DFT results

PET-OMat-S (machine-learned potential) predicts that TiVSi$_{4}$ (space group #38) has a Hill-averaged shear modulus G$_{H}$ of 84.26 GPa, an E$_{Hill}$ of 211.1 GPa, a ν$_{VRH}$ of 0.253, a longitudinal wave velocity of the polycrystalline aggregate of 7.734 km/s, a transverse elastic wave velocity in the polycrystal of 4.450 km/s and a Debye temperature (elastic) of 614.4 K.
vdW-DF-C09 gives MgSnN2 (space group P3m1) a second-order elastic constant C$_{44}$ of 41.65 GPa.